{"compound": "SnSi3", "space_group": "P-6m2", "system": "neutral Si vacancy (next to 1 Si and 3 Sn), 32-atom cell, Si-rich", "method": "PBE", "E_form [eV]": 1.04}
{"compound": "PtPBr", "space_group": "P3m1", "system": "sheet, 2 layers", "method": "PET-OMat-S (machine-learned potential)", "remark": "doubtful: it includes the strain energy of another functional's geometry", "cleavage energy E_cl [J/m²]": -0.08}
{"compound": "Mg2H2O3", "space_group": "P-3m1", "system": "sheet, 2 layers", "method": "r2SCAN", "valence band maximum below the vacuum level [eV]": 4.02}
{"compound": "beta-Si3N4", "system": "carbon replacing nitrogen (C_N) (site 1 of 2), 1 in 16", "method": "mBJ", "total spin moment per cell [Bohr magnetons]": 1, "maximum spin magnetic moment on a single atom [Bohr magnetons]": 0.410}
{"compound": "PtAs2", "space_group": "Pa-3", "method": "PBE", "modulus of rigidity (Hill average) [GPa]": 82.72, "VRH Young's modulus [GPa]": 206.0, "C11 [GPa]": 288.1, "C12 [GPa]": 58.27, "C44 [GPa]": 66.24, "ν_H": 0.245}
{"compound": "WHfO4", "space_group": "Pmmm, No. 47", "method": "PBEsol", "E_f [eV per atom]": -2.61}
{"compound": "HgSnSe2", "space_group": "Cm, No. 8", "system": "sheet, 2 layers", "method": "PBE+D3(BJ)", "hole effective mass (harmonic mean over directions) [mₑ]": 1.649}
{"compound": "(001) SnOS surface", "space_group": "P213, No. 198", "system": "8.6 Å film", "method": "HSEsol", "E_vac − E_CBM [eV]": 5.16}
{"compound": "PbLa2S4", "space_group": "I-42d, No. 122", "method": "PBE", "calculated max. energy gap near E_F [eV]": 2.166, "calculated energy of the lowest unoccupied state relative to the highest occupied state [eV]": 2.166}
{"compound": "PdSe2", "space_group": "Pa-3", "system": "(110) surface, 6.7 Å film", "method": "r2SCAN", "electronic density of states near the Fermi level (within about 0.2 eV) [states/eV per atom]": 0.573}
{"compound": "WNbSe4", "space_group": "Cm, No. 8", "system": "sheet, 1 layer", "method": "rev-vdW-DF2", "vacuum work function [eV]": 5.47}
{"compound": "AlGa2ScN4", "space_group": "P2/m, No. 10", "method": "mBJ", "CBM effective mass [mₑ]": 0.34}
{"compound": "Sb2Se3", "space_group": "Pnma, No. 62", "system": "sheet, 1 layer", "method": "HSE06@PBE", "calculated energy gap [eV]": 1.36, "expt.": "bulk Sb2Se3 (orthorhombic, Pnma): band gap 1.2 eV (0 K, approximate)"}
{"compound": "Al6NbTa", "space_group": "C2/m, No. 12", "system": "germanium replacing aluminum (Ge_Al) (next to 8 Al, 1 Nb and 3 Ta), 1 in 18", "method": "revPBE", "electronic density of states near the Fermi level (within about 0.4 eV) [states/eV per atom]": 0.203}
{"compound": "(010) CSi4 surface", "space_group": "C2/m, No. 12", "system": "5.2 Å film", "method": "PBEsol", "electronic density of states near the Fermi level (within about 0.2 eV) [states/eV per atom]": 0.294}
{"compound": "Si2CGe", "space_group": "P3m1, No. 156", "system": "neutral silicon vacancy (V_Si) (site 1 of 6), 36-atom cell, from the pure elements", "method": "PBEsol", "remark": "doubtful: it includes the strain energy of another functional's geometry", "E_form [eV]": -1.29}